O vacancy (V_O) in an MIM stack of monoclinic HfO2(010) with TiN(001) electrodes, 3.7 more O atoms/nm², 7.0 Å from the electrode's outer plane at interface 1, in the monoclinic HfO2, at a site bonded to 4 Hf, 9.4×10¹³ per cm² by r²SCAN (remark: one site in one model; includes a wider rearrangement of the stack; a lone defect's would differ; not checked against measurements) -> defect formation energy at the electrode Fermi level, referenced to O2 molecules 6.22 eV, scavenging energy to move this site's O into the electrode (negative if favourable), on an inner site of the electrode's N, which is pushed towards the interface or into it 7.14 eV, scavenging energy for moving this site's O into an existing N vacancy in the electrode (negative = favourable) 1.87 eV, energy change on moving this site's O atom to the closer interface (negative if energetically favorable) 3.90 eV